Computed values

LDA on r2SCAN+rVV10 geometries run on shorted metal-ferroelectric-metal structure of Pca2_1 ZrO2(111) with Ru(0001) as top and bottom electrodes, 6 cation planes thick, hcp Ru strained to fit the film, abrupt single-domain model, polarization counted from cubic fluorite, with 1/2 O removed and 1/2 F added for each outermost cation at its top interface, polarized toward the top interface (remark: not checked against measurements) finished: Ez in the film (+z along the out-of-plane polarization) = 0.8 MV/cm
LDA on r2SCAN+rVV10 geometries run on a shorted capacitor of tetragonal (P4mm) PbTiO3 (001) between RuO2-ended SrRuO3(001) electrodes, 17 cation planes thick, ending in PbO, cubic perovskite SrRuO3 strained to fit the film, abrupt single-domain model, with Ca in place of all the outermost cations at its top interface, polarized toward the top interface (remark: not checked against measurements; sensitive to spin; a band edge is near the Fermi level in r2SCAN+rVV10, so carriers may spill into the film) finished: Ez in the film (+z along the out-of-plane polarization) = -3.4 MV/cm
LDA on r2SCAN+rVV10 geometries run on shorted capacitor with a tetragonal PbTiO3 (001) ferroelectric layer (P4mm) on SrRuO3(001) with SrO termination and under Pd(001), 17 cation planes thick, ending in TiO2, cubic perovskite SrRuO3 and fcc Pd strained to fit the film, abrupt single-domain model, polarized away from the top interface (remark: not checked against measurements; carriers spilled into the film in r2SCAN+rVV10, so barriers and fields reflect a pinned band edge, not the interface) finished: Ez in the film (+z along the out-of-plane polarization) = -3.3 MV/cm
RPBE on r2SCAN+rVV10 geometries run on shorted metal-ferroelectric-metal structure of Pca2_1 HfO2(001) with W(110) as top and bottom electrodes, 8 cation planes thick, bcc W strained to fit the film, abrupt single-domain model, polarization counted from cubic fluorite, with 1/2 O added and 1/2 H added for each outermost cation at its top interface, polarized toward the top interface (remark: not checked against measurements) finished: Ez in the film (+z along the out-of-plane polarization) = 1.5 MV/cm
r2SCAN+rVV10 run on wurtzite AlN(0001) sandwiched between short-circuited Ru(0001) electrodes, 8 cation planes thick, hcp Ru strained to fit the film, abrupt single-domain model, with 1 N added for each outermost cation at its top interface, polarized away from the top interface (remark: not checked against measurements) finished: Ez in the film (+z along the out-of-plane polarization) = -0.6 MV/cm
RPBE on r2SCAN+rVV10 geometries run on hexagonal wurtzite Al0.75Y0.25N(0001) slab between the Zr-terminated (111) surfaces of two ZrN electrodes shorted together, 8 cation planes thick, ordered alloy with zigzag chains of the rarer cation, rock-salt ZrN strained to fit the film, abrupt single-domain model (remark: not checked against measurements; carriers spilled into the film in r2SCAN+rVV10, so barriers and fields reflect a pinned band edge, not the interface) finished: Ez in the film (+z along the out-of-plane polarization) = 8.9 MV/cm
PBEsol on r2SCAN+rVV10 geometries run on shorted capacitor of tetragonal (P42/nmc) Hf0.5Zr0.5O2 (100) between O-ended RuO2(100) electrodes, 8 cation planes thick, ordered alloy, clamped to the polar phase's lattice, pseudocubic indices, fourfold axis in the plane along the polar phase's long axis, rutile RuO2 strained to fit the film, abrupt single-domain model (remark: not checked against measurements; an electrode reconstructed) finished: electric field across the film thickness (magnitude) = 0.3 MV/cm
RPBE on r2SCAN+rVV10 geometries run on orthorhombic (Pca2_1) HfO2(001) ferroelectric capacitor with Ti-terminated TiN(111) electrodes at zero bias, 8 cation planes thick, rock-salt TiN strained to fit the film, abrupt single-domain model, polarization counted from cubic fluorite, with 1/2 F added for each outermost cation at its top interface, polarized toward the top interface (remark: not checked against measurements) finished: Ez in the film (+z along the out-of-plane polarization) = -1.4 MV/cm